Simulation summary

* Co-doped wurtzite ZnO with Co on 33.3% of cation sites, unstressed, disorder represented by a single Zn32Co16O48 quasirandom cell: r2SCAN+rVV10 (remark: an electronic state is unsure) average Bader charge of Zn 1.29 e, average Bader charge of Co 1.28 e, average Bader charge of O -1.29 e
* Na/Al co-doped rocksalt ZnO with 4.17% Na and 4.17% Al on the cation sites, unstressed, disorder represented by a single Zn44Na2Al2O48 quasirandom cell: r2SCAN+rVV10 average Bader charge of Zn 1.33 e, average Bader charge of Al 2.58 e, average Bader charge of Na 0.85 e, average Bader charge of O -1.36 e
* rock salt ZnO with S on 8.33% of the anion sites, stress-free, Zn48O44S4 cell: r2SCAN+rVV10 average Bader charge of Zn 1.31 e, average Bader charge of O -1.33 e, average Bader charge of S -1.03 e